Computed values

Q: What does vdW-DF-C09 give for a neutral W vacancy (next to 6 Se) in WMoS2Se2 in P3m1 (36-atom cell)?
A: The net magnetic moment of the simulation cell (spin only) is 0.001 μ_B and the maximum local spin moment is 0.000 μ_B.

Q: What does r2SCAN+rVV10 give for neutral antisite Sn on the Se sublattice (next to 1 Pt and 2 Sn) in a sheet of PtZrSn₂S₄Se₄ (periodic cell with 36 atoms) (remark: doubtful)?
A: The E_vac − E_CBM is 5.29 eV.

Task: estimate the LDA (VWN) result for a (100) slab of ordered W₀.₅Mo₀.₅GeSi (~8 Å thick, indexed on the ordered crystal's axes, outermost Ge replaced by Hf).
Answer: density of states N(E) averaged over approximately EF ± 0.2 eV 0.668 states/eV per atom

Q: What does PET-OMAD-S (machine-learned potential) give for a neutral missing W atom (site 1 of 2) in ordered W₀.₈Mo₀.₂N in P6̄m2, no. 187 (40-atom cell, μi = μi(pure element))?
A: The ΔEf is -2.35 eV.

Task: estimate the PBE result for infinite-layer CuCaO₂.
Answer: density of states N(E) averaged over approximately EF ± 0.4 eV 0.186 states/eV per atom

Task: estimate the PBEsol result for La₂Be₃As₄ in P6̄m2, no. 187.
Answer: elastic modulus C33 102.4 GPa and elastic modulus C44 24.91 GPa

Q: What does PBEsol give for a Si atom occupying an As lattice site in CuPt-type GaAs₀.₅Sb₀.₅ (on 1 of 7 sublattice sites)?
A: The density of states N(E) averaged over approximately EF ± 0.4 eV is 0.127 states/eV per atom.

Q: What does PET-OMat-S (machine-learned potential) give for Pt4NiPdSi3 in Pm?
A: The cell volume per atom is 14.2 Å^3/atom.

Q: What does PET-OMat-S (machine-learned potential) give for a neutral Ti vacancy in Ti in Fm-3m (27-atom cell, from the pure elements)?
A: The ΔEf is 1.60 eV.
Experimentally, Ti (P63/mmc) has a vacancy formation energy of 1.27 eV.

Task: estimate the PBEsol result for Pt substituting for Ni in Co3NiSi4 in R3 (1 in 4).
Answer: a-axis lattice constant 6.249 Å, lattice parameter c 7.708 Å, average bond length at the dopant site (13 nearest neighbors) 2.593 Å and volume change per atom 1.918 %

Task: estimate the PBEsol result for NbHf₄C₅ in I4/mmm, no. 139.
Answer: density of states N(E) averaged over approximately EF ± 0.4 eV 0.210 states/eV per atom

Q: What does MACE-MPA-0 (machine-learned potential) give for Ga₃PAsSb(112̄0) in P3m1, no. 156 (6.1 Å thin film)?
A: The surface energy γ is 0.49 J/m².